{"compound": "CH3NCH2/W(110)", "method": "detailed balance with unit sticking on RPBE//rev-vdW-DF2", "remark": "the same calculation in rev-vdW-DF2 missed its lab check on binding energies", "log10 of the desorption rate constant in s⁻¹ at 200 °C": -0.8, "log10 of the desorption rate constant in s⁻¹ at 300 °C": 2.4, "log10 of the desorption rate constant in s⁻¹ at 400 °C": 4.7}
{"compound": "Si2Cl6 adsorbed on Si-terminated tetragonal MoSi2(112)", "method": "detailed balance with unit sticking on optB88-vdW//rev-vdW-DF2", "remark": "the same calculation in rev-vdW-DF2 missed its lab check on binding energies", "log10 of the desorption rate constant in s⁻¹ at 200 °C": 9.8, "log10 of the desorption rate constant in s⁻¹ at 300 °C": 11.0, "log10 of the desorption rate constant in s⁻¹ at 400 °C": 11.8}
{"compound": "RuCp2 adsorbed on Ru(0001)", "method": "detailed balance with unit sticking on rev-vdW-DF2", "remark": "this method missed its lab check on binding energies", "log10 of the desorption rate constant in s⁻¹ at 200 °C": 4.0, "log10 of the desorption rate constant in s⁻¹ at 300 °C": 6.1, "log10 of the desorption rate constant in s⁻¹ at 400 °C": 7.4}
{"compound": "CO2 adsorbate on Al3Ta(110), Al-terminated", "method": "detailed balance with unit sticking on optB88-vdW//rev-vdW-DF2", "remark": "the same calculation in rev-vdW-DF2 missed its lab check on binding energies", "log10 of the desorption rate constant in s⁻¹ at 200 °C": 5.7, "log10 of the desorption rate constant in s⁻¹ at 300 °C": 7.6, "log10 of the desorption rate constant in s⁻¹ at 400 °C": 8.9}
{"compound": "AlCp adsorbed on Al/Co-terminated CoAl(110)", "method": "detailed balance with unit sticking on rev-vdW-DF2", "remark": "this method missed its lab check on binding energies", "log10 of the desorption rate constant in s⁻¹ at 200 °C": -14.8, "log10 of the desorption rate constant in s⁻¹ at 300 °C": -9.5, "log10 of the desorption rate constant in s⁻¹ at 400 °C": -5.7}
{"compound": "cyclo[CH2CH2CH2CHCH](ads) on Mo(110)", "method": "detailed balance with unit sticking on rev-vdW-DF2", "remark": "this method missed its lab check on binding energies", "log10 of the desorption rate constant in s⁻¹ at 200 °C": -1.8, "log10 of the desorption rate constant in s⁻¹ at 300 °C": 1.6, "log10 of the desorption rate constant in s⁻¹ at 400 °C": 4.0}
{"compound": "SiI3N(CH3)2 adsorbate on TaSi2(10-12), Si-terminated", "method": "detailed balance with unit sticking on optB88-vdW//rev-vdW-DF2", "remark": "the same calculation in rev-vdW-DF2 missed its lab check on binding energies", "log10 of the desorption rate constant in s⁻¹ at 200 °C": 8.8, "log10 of the desorption rate constant in s⁻¹ at 300 °C": 10.5, "log10 of the desorption rate constant in s⁻¹ at 400 °C": 11.6}
{"compound": "Al(CH3)2Cp adsorbed on Al/Ni-terminated NiAl(110)", "method": "detailed balance with unit sticking on r²SCAN+rVV10//rev-vdW-DF2", "remark": "the same calculation in rev-vdW-DF2 missed its lab check on binding energies", "log10 of the desorption rate constant in s⁻¹ at 200 °C": 2.0, "log10 of the desorption rate constant in s⁻¹ at 300 °C": 5.0, "log10 of the desorption rate constant in s⁻¹ at 400 °C": 7.0}